Computed values

calcium platinum silicide CaPt₂Si₂ (I4/mmm) by r2SCAN -> electric field gradient (EFG) Vzz at silicon nuclei 0.31 ×10²¹ V/m²
niobium iridium silicide Nb₂IrSi₂ (C2/m) by r2SCAN -> electric field gradient (EFG) Vzz at iridium nuclei 11.5 ×10²¹ V/m², iridium electric field gradient (EFG) asymmetry parameter 0.71, abs(CQ) for Ir 227 MHz, highest pure quadrupole resonance frequency of iridium 122 MHz
intermetallic HfTi₄Al (Cmmm) by r2SCAN -> mean Bader charge on hafnium atoms -0.14 e
titanium chromium phosphide TiCrP (P6̄2m) by r2SCAN with spin–orbit coupling -> magnetic anisotropy constant K 0.12 MJ/m³, MAE 0.029 meV per magnetic atom
intermetallic VMnGa (P6₃/mmc) by r2SCAN with spin–orbit coupling -> μ_orb of Mn (spins ∥ c) 0.009 Bohr magnetons, orbital moment of Mn for a-axis magnetisation 0.015 Bohr magnetons
laffittite (AgAsHgS₃) by r2SCAN -> electric field gradient (EFG) Vzz at mercury nuclei -36.0 ×10²¹ V/m², mercury electric field gradient (EFG) asymmetry parameter 0.43, abs(CQ) for Hg 337 MHz, highest pure quadrupole resonance frequency of mercury 173 MHz
Au₂BaGeS₄ (C222₁) by r2SCAN -> electric field gradient (EFG) Vzz at gold nuclei -47.0 ×10²¹ V/m², gold electric field gradient (EFG) asymmetry parameter 0.18
Mn₃Cr₄CmO₁₂ (Im3̄), temp. 600 K by r2SCAN+U -> polycrystalline lattice thermal conductivity (100 nm grain size) 2.4 W/m-K, heat-capacity-weighted anharmonic phonon linewidth as a percentage of frequency 4.3
columbite MgNb₂O₆, W(Nb) defect by r2SCAN with HSE06 band edges (remark: further charges may be stable) -> trap level Et − Ev (+/0) 4.14 eV, trap depth Ec − Et (+/0) 1.05 eV, trap level Et − Ev (0/−) 4.78 eV, trap depth Ec − Et (0/−) 0.41 eV, trap level Et − Ev (−/3−) 4.81 eV, trap depth Ec − Et (−/3−) 0.39 eV
F₄H₃K (R3̄c), hole-type charge carriers by HSE06 with spin–orbit coupling (remark: The holes are so heavy that they may hop rather than move in bands, which the calculation assumes) -> Seebeck coefficient at 900 K and a carrier concentration of 1e+18 cm⁻³ 990 μV/K, Seebeck coefficient at 900 K and a carrier concentration of 1e+19 cm⁻³ 792 μV/K, Seebeck coefficient at 900 K and a carrier concentration of 1e+20 cm⁻³ 594 μV/K, Seebeck coefficient at 900 K and a carrier concentration of 1e+21 cm⁻³ 396 μV/K
GdTlPo2 (R-3m) by r2SCAN with spin–orbit coupling -> magnetic anisotropy constant K 0.18 MJ/m³, MAE 0.17 meV per magnetic atom
F₃OV (P2₁/c) by r2SCAN+rVV10 -> single-axis rms displacement u_rms (V, 0 K) 0.042 Å, single-axis rms displacement u_rms (O, 0 K) 0.060 Å, single-axis rms displacement u_rms (F, 0 K) 0.064 Å
intermetallic Rh₃IrAl₄ (Pmmm), iridium-193 Mössbauer spectra by r2SCAN -> Ir quadrupole splitting 0.50 mm/s, electric field gradient (EFG) Vzz at iridium nuclei 3.14 ×10²¹ V/m², iridium electric field gradient (EFG) asymmetry parameter 0.47
amorphous Ti0.8Ca0.2O1.8 on GaN by r2SCAN with hybrid band edges (remark: a learned potential made the glass; this method failed a lab check: barrier for electrons) -> ΔEc (Ti₀.₈Ca₀.₂O₁.₈ relative to GaN) 0.708 eV
C₂CsN₅ (C2/c), hole-type charge carriers by HSE06 with spin–orbit coupling (remark: The holes are so heavy that they may hop rather than move in bands, which the calculation assumes) -> largest ratio of power factor to scattering time at 300 K 9.9 ×10¹⁰ W/(m K² s), largest ratio of power factor to scattering time at 600 K 12 ×10¹⁰ W/(m K² s), largest ratio of power factor to scattering time at 900 K 11 ×10¹⁰ W/(m K² s)
barium copper phosphide BaCuP (P6₃/mmc), hole-type charge carriers by r2SCAN with spin–orbit coupling (remark: The undoped crystal's own electrons and holes change the coefficient by 10 μV/K or more up to 10²⁰ per cm³ at 300 K, up to 10²¹ at 600 K and up to 10²¹ at 900 K, and the second set's often at heavier doping and lower temperature too. Those values, of which some even have their sign reversed, hang on the overlap, and on giving electrons and holes the same relaxation time. r2SCAN can close a real gap. HSE06 gives these bands no gap) -> Seebeck coefficient at 900 K and a carrier concentration of 1e+18 cm⁻³ 2 μV/K
intermetallic Hf₃VFe₄ (P4/mmm) by r2SCAN with spin–orbit coupling -> magnetic anisotropy constant K 1.04 MJ/m³, MAE 0.16 meV per magnetic atom, anisotropy field 11 T, κ (magnetic hardness) 4.90, BH_max limit 11 kJ/m³
sulvanite-type Cu₃NbS₄, r²SCAN-relaxed geometry by G0W0 and the Bethe-Salpeter equation, for the lowest exciton, which may be dark or indirect (remark: estimated for the indirect exciton, with the direct one at 2.76 eV) -> calculated optical gap E_opt 2.33 eV
CoMnO3 (R-3) by r2SCAN -> Curie point temperature 351 K, molecular-field ordering temperature 444 K, energy width of the spin-wave spectrum 104 meV [experiment: Curie temperature 391 K]
mercury neptunium chloride HgNpCl₅ (P1̄) by r2SCAN+rVV10 -> electric field gradient (EFG) Vzz at mercury nuclei -39.3 ×10²¹ V/m², mercury electric field gradient (EFG) asymmetry parameter 0.25, abs(CQ) for Hg 368 MHz, highest pure quadrupole resonance frequency of mercury 186 MHz
Ba₃C₃CoN₃ (P6₃/m) by HSE06 with spin–orbit coupling -> thermoelectric power of the undoped crystal parallel to the a axis at 600 K -636 μV/K, thermoelectric power of the undoped crystal parallel to the a axis at 900 K -431 μV/K, intrinsic Scc(600 K) 278 μV/K, intrinsic Scc(900 K) 148 μV/K
calcium tin fluoride Ca₃SnF₂ (Cmcm) by r2SCAN shifted to the HSE06 gap -> direct optical absorption coefficient α at λ = 589 nm 62 per μm
MgO₇P₂V (C2) by r2SCAN with spin–orbit coupling -> V orbital moment for magnetization along [0.02 0 1] -0.029 Bohr magnetons
Pm-3m PbTiO3(110) on R-3c AlF3(10-14) by r2SCAN+rVV10 -> interfacial dipole energy -4.20 eV
ushkovite (MgFe₂(PO₄)₂(OH)₂·8H₂O) by r2SCAN with spin–orbit coupling -> magnetic anisotropy constant K 0.044 MJ/m³, MAE 0.048 meV per magnetic atom
Ag₂S₃SnTeZn (Cm) by GW (G0W0@r2SCAN) -> calculated Eg^dir 1.07 eV, calculated band gap with SOC 1.07 eV, calculated minimum direct band gap with spin-orbit coupling 1.07 eV
lead chromium osmium oxide PbCrOsO₆ (P312), osmium-189 Mössbauer spectra by r2SCAN -> quadrupole coupling eQV_zz at the Os site -11.35 mm/s, electric field gradient (EFG) Vzz at osmium nuclei -15.9 ×10²¹ V/m², osmium electric field gradient (EFG) asymmetry parameter 0.00
tungsten oxide WO₃ (P4̄2₁m), Oᵢ defect by r2SCAN with HSE06 band edges (remark: The perfect crystal gains by a distortion that a defect or a carrier set off in another calculation, so it is probably unstable at 0 K, and these numbers are for the undistorted form) -> number of unpaired electrons per defect of charge +2 2, number of unpaired electrons per defect of charge +1 1, number of unpaired electrons per defect of charge 0 0.00, number of unpaired electrons per defect of charge -2 0.00
Y4MgAuZn2 (R-3m) by r2SCAN -> electric field gradient (EFG) Vzz at gold nuclei 13.5 ×10²¹ V/m², gold electric field gradient (EFG) asymmetry parameter 0.00
Ia-3 Sc2O3(110) on I-42d SiO2(100) by r2SCAN+rVV10 -> work of interfacial separation 1.32 J/m2, interfacial dipole energy -2.58 eV
silver zinc vanadium oxide AgZnVO₄ (I4̄), F(O) defect by r2SCAN with HSE06 band edges -> trap depth Ec − Et (+/0) 1.05 eV, trap depth Ec − Et (0/−) 0.13 eV
barium yttrium copper telluride BaYCuTe₃ (Cmcm), Fe(Cu) defect by HSE06 -> trap level Et − Ev (+/0) 0.71 eV, trap depth Ec − Et (+/0) 0.46 eV